(101) surface of α-cristobalite SiO2 with 4.9 Q³ silanols/nm², band of the torsion of OH bonded to Si (one mode per cell) at the reacting site after the step Ge-O-H* + HfCl4 → Ge-O-HfCl3* + HCl (earlier: GeCl4 binds at O-H and loses Cl as HCl, then H2O replaces the grafted group's Cl with OH, releasing HCl (three times)), slab model with a cell area of 1.6 nm² by r²SCAN+rVV10 (remark: such values missed their lab check in r2SCAN+rVV10; the product may have lower forms; less sure, as it couples to atoms that were held) => band position (harmonic approximation) 544 cm^-1, vibrational wavenumber in the harmonic approximation with hydrogen exchanged for deuterium 404 cm^-1